1. BaAg₂SiTe₄ [I222]: r2SCAN+rVV10 heat of formation -0.61 eV per atom
2. Ba2Cd [I4/mmm]: GGA-PBE heat of formation -0.24 eV per atom
3. AgBr [P4₂/mmc]: HSE heat of formation -0.42 eV per atom [measured: AgBr (Fm-3m): formation enthalpy -100.4 kJ/mol (298.15 K)]
4. PbSn2F6 [P1]: r2SCAN+rVV10 heat of formation -2.47 eV per atom
5. Pd₂TeS₆ [P1̄]: HSE06+D3 heat of formation -0.16 eV per atom
6. V₆SeS₁₁ [Pm]: r2SCAN+rVV10 heat of formation -1.02 eV per atom
7. La₂SeS₂ [I4̄2d]: r²SCAN heat of formation -2.44 eV per atom
8. FrTaCl6 [P63mc]: HSEsol heat of formation -1.71 eV per atom
9. YBiTeS₂ [R3m]: r2SCAN+rVV10 heat of formation -1.32 eV per atom
10. Dy₂Pd₄PbBi [P4/mmm]: r²SCAN heat of formation -0.77 eV per atom
11. CsLuTe₂ [R3̄m]: r2SCAN+rVV10 heat of formation -1.58 eV per atom
12. AuP2 [C2/c]: r²SCAN heat of formation -0.08 eV per atom
13. Pb₂CrOsO₆ [Fm3̄m]: r²SCAN heat of formation -1.49 eV per atom
14. Si₃O₄Br₂Cl₂ [P1], spin-unpolarized: r²SCAN heat of formation -2.17 eV per atom
15. Pb₂WO₅ [C2/c]: r²SCAN heat of formation -1.83 eV per atom
16. Tl4Mn3Cl12 [I4/mmm]: r²SCAN heat of formation -1.36 eV per atom
17. ordered Ge₀.₅Si₀.₅O₂ [I4̄]: HSE heat of formation -2.30 eV per atom
18. BeV₂O₆ [I4̄2d]: r²SCAN heat of formation -2.58 eV per atom
19. KAg2VS4 [I-42m]: GGA-PBE heat of formation -0.65 eV per atom
20. Sc₂HfO₅ [Cmcm]: GGA-PBE heat of formation -3.52 eV per atom
21. Cu₅F₁₄ [P1̄]: r²SCAN heat of formation -1.67 eV per atom
22. Fe₅Co₄Si₃ [P3̄m1]: r²SCAN heat of formation -0.36 eV per atom
23. Li₅GeN₃ [Pmmn]: r2SCAN+rVV10 heat of formation -0.63 eV per atom
24. FeB-type EuCu: r²SCAN heat of formation -0.12 eV per atom
25. MnRhAs [P-62m]: r²SCAN heat of formation -0.52 eV per atom
26. Rb₂AgCuF₆ [Fm3̄m]: r²SCAN heat of formation -2.25 eV per atom
27. Li₂Ba₂Y₃H₁₂ [I4mm]: r²SCAN heat of formation -0.66 eV per atom
28. Na6Si2O7 [P1]: r²SCAN heat of formation -2.35 eV per atom [measured: Na6Si2O7 (phase not stated): formation enthalpy -3632 kJ/mol (298 K)]
29. ScAu₂Ga [Fm3̄m]: r²SCAN heat of formation -0.63 eV per atom
30. SrMg2Rh3 [P6/mmm]: r²SCAN heat of formation -0.27 eV per atom
31. NaLu5S8 [P2/m]: r²SCAN heat of formation -2.23 eV per atom
32. cubic perovskite RbPbBr₃: HSEsol heat of formation -1.32 eV per atom